Simulation summary

1. Ir3Zn5 (space group Cmmm, #65): DFT (r2SCAN) calculated energy band gap 0.00 eV
2. MgNi2O3(O2) (space group Cmcm): DFT (r2SCAN) (remark: the magnetic order is undecided) net magnetic moment μ 0.42 Bohr magnetons per atom